First-principles data

r2SCAN on HSE06 geometries gives Cu on Hf's site in HfSiO4 (I41/amd) (charge -1, spin 1, about C2v symmetry, nucleus: Cu with 6 O at 1.99 to 2.18 Å, part of the defect and with the most spin) (remark: transition-metal guests' couplings missed their lab check; the orbital term is left out, and may be large) a dipolar ⁶³Cu hyperfine coupling A_dip (A∥ = A_iso + 2A_dip) of 15.7 MHz. HSE06 predicts that La on Al's site next to interstitial Cu in alpha-Al2O3 (R-3c) (charge +3, spin 1, about C1 symmetry, nucleus: Cu with 6 O at 1.87 to 1.93 Å and 1 Al at 2.27 Å, part of the defect and with the most spin) (remark: transition-metal guests' couplings missed their lab check; the orbital term is left out, and may be large) has a dipolar ⁶³Cu hyperfine coupling A_dip (A∥ = A_iso + 2A_dip) of -9.72 MHz. HSE06 predicts that Cu on Zn's site next to Sn on Zn's site in wurtzite ZnO (P63mc) (charge +2, spin 1/2, about C1 symmetry, nucleus: Cu with 4 O at 1.89 to 2.30 Å, part of the defect and with the most spin) (remark: transition-metal guests' couplings missed their lab check; the orbital term is left out, and may be large) has a dipolar ⁶³Cu hyperfine coupling A_dip (A∥ = A_iso + 2A_dip) of -287 MHz. r2SCAN on HSE06 geometries gives a Ge–Cu defect pair (Ge_Si–Cu_i) in quartz (SiO2) (P3221, No. 154) (charge 0, spin 1/2, about C1 symmetry, nucleus: Cu with 2 O at 1.93 to 1.98 Å and 1 Ge at 2.33 Å, part of the defect and with the most spin) (remark: transition-metal guests' couplings missed their lab check; this charge is never the stable one; the orbital term is left out, and may be large) a dipolar ⁶³Cu hyperfine coupling A_dip (A∥ = A_iso + 2A_dip) of -93.7 MHz.